DFT results

We ran r2SCAN+D3(BJ)-ATM on Ca3Ga2O6 in I4/mmm and found that its formation energy from the elements is -2.73 eV per atom.

When CdRh2Al in Fm-3m is calculated with PET-OMAD-S (machine-learned potential), the formation energy from the elements is -0.54 eV per atom.

When Cu3Si in Pmmm is calculated with MACE-MPA-0 (machine-learned potential), the formation energy from the elements is 0.00 eV per atom. Measurements on Cu3Si (phase not stated) find a formation enthalpy of -13.6 kJ/mol.

We ran PBEsol+D3(BJ) on ordered CdS0.8Te0.2 in I-4m2 (remark: doubtful: it includes the strain energy of another functional's geometry) and found that its formation energy from the elements is -0.55 eV per atom.

When ZrTaSi in I4/mmm is calculated with SG4, the formation energy from the elements is -0.80 eV per atom.

When LaSn2 in P-3m1 is calculated with GGA-PBEsol, the formation energy from the elements is -0.59 eV per atom.

When LaH2I in P-3m1 is calculated with PET-MAD-S 1.6+D3(BJ) (machine-learned potential), the formation energy from the elements is -1.21 eV per atom.

When Pb3As4 in P-43m is calculated with PET-OMAD-S (machine-learned potential), the formation energy from the elements is 0.21 eV per atom.

When Sn3Pb2SeTe4 in C2/m is calculated with GAM, the formation energy from the elements is -0.25 eV per atom.

When Nb2WVC4 in P3m1 is calculated with r2SCAN-L (remark: doubtful: it includes the strain energy of another functional's geometry), the formation energy from the elements is -0.20 eV per atom.

When HfTa2C3 in Immm is calculated with WC, the formation energy from the elements is -0.88 eV per atom.

We ran r²SCAN on MgCo2In in Fm-3m and found that its formation energy from the elements is 0.20 eV per atom.

We ran OFR2 on SrAuZnSi2 in I-4m2 and found that its formation energy from the elements is -0.46 eV per atom.

When WC-type HfS in P-6m2 is calculated with HSE (remark: doubtful: it includes the strain energy of another functional's geometry), the formation energy from the elements is -1.68 eV per atom.

When CuVO3 in Cmcm is calculated with DFT-LDA, the formation energy from the elements is -1.90 eV per atom.

When WTe2 in P-6m2 is calculated with HSE (remark: doubtful: it includes the strain energy of another functional's geometry), the formation energy from the elements is -0.12 eV per atom. Measurements on WTe2 (Pmn21) find a formation enthalpy of -38 kJ/mol (single crystal, 298.15 K, fluorine combustion calorimetry).